Computed values

[r²SCAN+rVV10] Pd(111) (Fm-3m)/Na3Sb(0001) (P6_3/mmc) interface: shortest distance across = 2.67 Å, interface dipole = 3.16 eV